Computed values

Q: What does r2SCAN ΔSCF on r2SCAN+rVV10 geometries give for a surface Hf atom (bonded to 5 O, and to S of the adsorbate; 0.8 Å below the adsorbate-free surface's top heavy atom) beside reacted EtSH (split into C2H5S (on Hf) and H (on O)) on clean m-HfO$_2$(001) (surface coverage 0.95 nm⁻²) (remark: its lab check passed, but had no case like this; the surface is metastable, as it has a lower form; its calibration, in a metal, may not carry over; other products may be lower; less sure for a transition metal in a compound)?
A: The core-level Hf 4f7/2 binding energy (from the vacuum level of the adsorbate-free surface, calibrated to one measured line) is 21.93 eV.

Q: What does PBEsol ΔSCF on r2SCAN+rVV10 geometries give for a Hf atom (bonded to 4 I, and to O of the surface) of intact adsorbed HfI4 on fully oxygen-covered TiN(111), with the O adatoms extending the N sublattice and a third of them carrying H (surface coverage 1.08 nm⁻²) (remark: its lab check passed, but had no case like this; an idealized termination; its calibration, in a metal, may not carry over; less sure for a transition metal in a compound)?
A: The core-level Hf 4f7/2 binding energy (from the Fermi level, calibrated to one measured line) is 16.34 eV.

Q: What does PBEsol ΔSCF on r2SCAN+rVV10 geometries give for a Hf atom (bonded to 4 Cl, and to O of the surface) of intact adsorbed HfCl4 on dried amorphous SiO2, with strained, exposed Si and 1.4 free OH per nm² (coverage 0.69 per nm²) (remark: its lab check passed, but had no case like this; one small patch, and a learned potential made the glass; the surface is metastable, as it has a lower form; its calibration, in a metal, may not carry over; at best metastable, as a reacted form is lower; less sure for a transition metal in a compound)?
A: The core-level Hf 4f7/2 binding energy (from the vacuum level of the adsorbate-free surface, calibrated to one measured line) is 23.02 eV.

Q: What does PBEsol ΔSCF on r2SCAN+rVV10 geometries give for a Hf atom (in Cl3Hf; bonded to 3 Cl, and to 2 O of the surface) of reacted HfCl4 (split into Cl3Hf (on Mo and O) and Cl (on Mo)) on Mo(110), with half a layer of O in threefold hollows (2×1) (coverage 0.89 per nm²) (remark: its lab check passed, but had no case like this; its calibration, in a metal, may not carry over; other products may be lower; less sure for a transition metal in a compound)?
A: The core-level Hf 4f7/2 binding energy (from the Fermi level, calibrated to one measured line) is 16.17 eV.

Task: estimate the HSE06 ΔSCF on r2SCAN+rVV10 geometries result for a Hf atom (in C6H16HfN2; bonded to 2 N, and to 3 O of the surface) of the adsorbed product of the step O-H* + O-Hf(NEtMe)3* → (O)2Hf(NEtMe)2* + HNEtMe (earlier: Hf(NEtMe)4 binds at O-H and loses NEtMe as HNEtMe) on hydroxylated α-Al$_2$O$_3$(0001) (15.3 bridging OH/nm²) (surface coverage 0.73 nm⁻²) (remark: its lab check passed, but had no case like this; its calibration, in a metal, may not carry over; the product may have lower forms; less sure for a transition metal in a compound).
Answer: core-level Hf 4f7/2 binding energy (from the vacuum level of the adsorbate-free surface, calibrated to one measured line) 19.72 eV

Task: estimate the PBEsol ΔSCF on r2SCAN+rVV10 geometries result for a Hf atom (in ClH7HfN3Si; bonded to 3 N, and to 4 N of the surface) of the adsorbed product of the step Hf-N-H* + SiH2Cl2 → Hf-N-SiH2Cl* + HCl (earlier: HfCl4 binds at N-H and loses Cl as HCl, then NH3 replaces the grafted group's Cl with NH2, releasing HCl (three times)) on β-Si$_3$N$_4$(0001) termination carrying 6.0 NH$_2$ + 6.0 NH per nm² (surface coverage 0.67 nm⁻²) (remark: its lab check passed, but had no case like this; its calibration, in a metal, may not carry over; the product may have lower forms; less sure for a transition metal in a compound).
Answer: core-level Hf 4f7/2 binding energy (from the vacuum level of the adsorbate-free surface, calibrated to one measured line) 19.00 eV

Task: estimate the PBEsol ΔSCF on r2SCAN+rVV10 geometries result for a Hf atom (in Cl3Hf; bonded to 3 Cl, and to 2 O of the surface) of the adsorbed product of the step O-H* + HfCl4 → O-HfCl3* + HCl on hydroxylated rutile SnO2(110), with 4.7 terminal OH and 4.7 bridging OH per nm² (surface coverage 0.78 nm⁻²) (remark: its lab check passed, but had no case like this; its calibration, in a metal, may not carry over; the product may have lower forms; less sure for a transition metal in a compound).
Answer: core-level Hf 4f7/2 binding energy (from the vacuum level of the adsorbate-free surface, calibrated to one measured line) 21.53 eV

Task: estimate the r2SCAN ΔSCF on r2SCAN+rVV10 geometries result for a Hf atom (in Cl3Hf; bonded to 3 Cl, and to 2 F and O of the surface) of reacted HfCl4 (split into Cl3Hf (on F, O and Zn) and Cl (on Zn)) on fluorinated wurtzite ZnO(10-10), with 11.9 F per nm² (coverage 0.75 per nm²) (remark: its lab check passed, but had no case like this; the surface is metastable, as it has a lower form; its calibration, in a metal, may not carry over; other products may be lower; less sure, as electrons probably drifted into a level that the hole pulls down; less sure for a transition metal in a compound).
Answer: core-level Hf 4f7/2 binding energy (from the vacuum level of the adsorbate-free surface, calibrated to one measured line) 24.15 eV

Q: What does r2SCAN ΔSCF on r2SCAN+rVV10 geometries give for a Hf atom (bonded to 3 N and C, and to Ru and Al of the surface) of intact adsorbed HfCp(NMe2)3 on clean RuAl(110) surface (surface coverage 1.00 nm⁻²) (remark: its lab check passed, but had no case like this; partly dissociated, with a bond stretched by over 18%; its calibration, in a metal, may not carry over; at best metastable, as a reacted form is lower; less sure for a transition metal in a compound)?
A: The core-level Hf 4f7/2 binding energy (from the Fermi level, calibrated to one measured line) is 14.92 eV.

Task: estimate the HSE06 ΔSCF on r2SCAN+rVV10 geometries result for a Hf atom (in C6H18HfN3; bonded to 3 N, and to 2 As of the surface) of the adsorbed product of the step Hf(NMe2)4 → Hf(NMe2)3* + NMe2* on clean GaAs(110) surface (surface coverage 0.74 nm⁻²) (remark: its lab check passed, but had no case like this; its calibration, in a metal, may not carry over; the product may have lower forms; less sure, as electrons probably drifted into a level that the hole pulls down; less sure for a transition metal in a compound).
Answer: core-level Hf 4f7/2 binding energy (from the vacuum level of the adsorbate-free surface, calibrated to one measured line) 20.86 eV

Q: What does r2SCAN ΔSCF on r2SCAN+rVV10 geometries give for a Hf atom (in C6H18HfN3; bonded to 3 N, and to 4 O of the surface) of the adsorbed product of the step O-H* + Hf(NMe2)4 → O-Hf(NMe2)3* + HNMe2 on hydroxyl-terminated beta-Ga$_2$O$_3$ (010) surface carrying 5.8 OH/nm² at terminal sites and 5.8 OH/nm² at bridging sites (surface coverage 0.73 nm⁻²) (remark: its lab check passed, but had no case like this; its calibration, in a metal, may not carry over; the product may have lower forms; less sure for a transition metal in a compound)?
A: The core-level Hf 4f7/2 binding energy (from the vacuum level of the adsorbate-free surface, calibrated to one measured line) is 20.49 eV.

Q: What does PBEsol ΔSCF on r2SCAN+rVV10 geometries give for a Hf atom (in C6H18HfN3; bonded to 3 N, and to 2 O of the surface) of the adsorbed product of the step O-H* + Hf(NMe2)4 → O-Hf(NMe2)3* + HNMe2 on (10-10) surface of AlN with one OH group bound to each outermost aluminum atom and one hydrogen atom to each outermost nitrogen atom (surface coverage 1.08 nm⁻²) (remark: its lab check passed, but had no case like this; the surface is metastable, as it has a lower form; its calibration, in a metal, may not carry over; the product may have lower forms; less sure for a transition metal in a compound)?
A: The core-level Hf 4f7/2 binding energy (from the vacuum level of the adsorbate-free surface, calibrated to one measured line) is 19.38 eV.